Calculated properties

Ba$_2$SrPbO [P4/mmm]
functional: DFT-PBE
remark: doubtful: the cell and its end members may not have kept one structure
enthalpy of mixing ΔH$_{mix}$ from the Pm$\bar{3}$m end members Ba$_3$PbO and Sr$_3$PbO: 17.39 meV atom⁻¹